Task: estimate the LAK on r2SCAN geometries result for a Zn atom (bonded to 5 O; 3.31 Å from the defect) at interstitial H (charge -1; as a hydroxyl; nearest metals Zn at 2.4 Å, Zn at 2.5 Å, Ga at 2.8 Å, Ga at 2.9 Å and Zn at 2.9 Å) in amorphous In-Ga-Zn-O (In:Ga:Zn = 1:3:6) (remark: such values missed their lab check; a learned potential made the glass; it may ionize in a larger cell; metals trap two of the electrons, and in HSE06 such forms are almost never as stable as charge +1).
Answer: quadrupole coupling C_Q of ⁶⁷Zn -16.6 MHz